Crystal	System	Method	Remark	Ground-state IAO charge of C [e]
4H-SiC(1-100)/SiO₂ interface structure	added C atom (bonded to 4 C at 1.66 to 1.73 Å; 2.0 Å into the 4H-SiC from the interface) at C on Si's site (charge 0; 2.0 Å into the 4H-SiC from the interface) in a stack	HSE06	one small model of the interface	0.10